We ran r2SCAN+rVV10 on the reaction Na-O + NH3 → Na-NH2 + H-O of one molecule with one Na-O bond in a-Na₂Si₂O₅ (one representative 2.28 Å Na–O bond, attacked Na bonded to 5 O, leaving O bonded to 1 Si and 3 Na at 86°, 99° and 134° to the bond, product state) (remark: a learned potential made the glass; other bonds change too) and found that its Na(attacked)–O(leaving) distance is 3.00 Å, its separation between the Na under attack and the incoming molecule's N is 2.47 Å, its N–H distance (N from the molecule, H the transferred atom) is 3.28 Å and its distance between the leaving-group oxygen and the transferring hydrogen is 1.06 Å.